First-principles data

S_Si + H near the Si3N4/Si(001) interface, located in Si, interface 1 at a distance of 3.3 Å by HSE06 (remark: one site in one model; includes a wider rearrangement of the stack; not checked against measurements) → binding energy (positive if bound) relative to interstitial H 8.5 Å into the Si (Fermi level at the CBM of Si) 2.30 eV